At the HSE06 level, triclinic AgAl2CuS2Te2 [P1] shows a mass density of 4.684 g/cm³, a nearest-neighbor distance averaged over all atoms of 2.406 Å, a lattice parameter a of 5.848 Å, a cell parameter along the b axis of 5.874 Å, a c-axis lattice parameter of 6.859 Å and an average distance from Cu to its 4 nearest neighbors of 2.503 Å.

According to HSE06, orthorhombic Mg2PbSe2Sn2Te3 [Immm] has a mass density of 6.063 g/cm³, a nearest-neighbor distance averaged over all atoms of 2.904 Å, a lattice parameter a of 4.210 Å, a cell parameter along the b axis of 6.244 Å, a c-axis lattice parameter of 21.54 Å and an average distance from Pb to its 6 nearest neighbors of 3.202 Å.

At the PBEsol level, cubic Co8Fe4GeSi3 [Pm-3m] shows a mass density of 8.184 g/cm³, a nearest-neighbor distance averaged over all atoms of 2.398 Å, a lattice parameter a of 5.570 Å, an average distance from Si to its 8 nearest neighbors of 2.403 Å and an average distance from Ge to its 8 nearest neighbors of 2.439 Å.

According to r2SCAN, triclinic CoGe5Pd2Sb3 [P1] has a mass density of 7.534 g/cm³, a nearest-neighbor distance averaged over all atoms of 2.471 Å, a lattice parameter a of 5.107 Å, a cell parameter along the b axis of 6.289 Å, a c-axis lattice parameter of 7.498 Å and a mean shortest distance from Sb to any other atom of 2.457 Å.

At the r2SCAN level, Ti6MoNi [I4/mmm] shows a mass density of 5.783 g/cm³, a nearest-neighbor distance averaged over all atoms of 2.689 Å and an average distance from Ni to its 8 nearest neighbors of 2.647 Å.

At the PBEsol level, Mn3SiC [I4/mcm] (remark: doubtful) shows a mass density of 6.700 g/cm³, a nearest-neighbor distance averaged over all atoms of 1.984 Å, a lattice parameter a of 5.121 Å, a c-axis lattice parameter of 7.748 Å and an average distance from Si to its 8 nearest neighbors of 2.440 Å.

According to r2SCAN, monoclinic Mo3Sb6W [Cm] has a mass density of 9.382 g/cm³, a nearest-neighbor distance averaged over all atoms of 2.720 Å, a lattice parameter a of 14.59 Å, a cell parameter along the b axis of 3.413 Å, a c-axis lattice parameter of 10.49 Å and a β (conventional cell) of 125.4 degrees.

According to PBEsol, orthorhombic As3Fe3TaTi2 [Amm2] has a mass density of 9.328 g/cm³, a nearest-neighbor distance averaged over all atoms of 2.412 Å, a lattice parameter a of 3.700 Å, a cell parameter along the b axis of 10.56 Å, a c-axis lattice parameter of 6.098 Å and an average distance from Ti to its 15 nearest neighbors of 2.846 Å.

According to PBEsol, Cs2NaLaBr5Cl [I4mm] has a mass density of 3.886 g/cm³, a nearest-neighbor distance averaged over all atoms of 3.044 Å, a lattice parameter a of 8.129 Å, a c-axis lattice parameter of 11.16 Å, an average distance from Cl to its 2 nearest neighbors of 2.710 Å and an average distance from Br to its 2 nearest neighbors of 2.874 Å.

According to r2SCAN, monoclinic Pb3SSe2SnTe [C2/m] has a mass density of 7.440 g/cm³, a nearest-neighbor distance averaged over all atoms of 3.049 Å, a lattice parameter a of 28.79 Å, a cell parameter along the b axis of 4.373 Å, a c-axis lattice parameter of 7.535 Å and a β (conventional cell) of 95.31 degrees.

According to r2SCAN, PdPtNi3 [Pm] has a mass density of 12.52 g/cm³, a nearest-neighbor distance averaged over all atoms of 2.502 Å, a lattice parameter a of 6.340 Å, a cell parameter along the b axis of 2.668 Å, a c-axis lattice parameter of 7.710 Å and a β (conventional cell) of 103.7 degrees.

According to r2SCAN, triclinic C4Ge3Si2Sn3 [P1] has a mass density of 5.526 g/cm³, a nearest-neighbor distance averaged over all atoms of 1.913 Å, a lattice parameter a of 6.204 Å, a cell parameter along the b axis of 6.271 Å, a c-axis lattice parameter of 6.391 Å and a mean shortest distance from Ge to any other atom of 2.060 Å.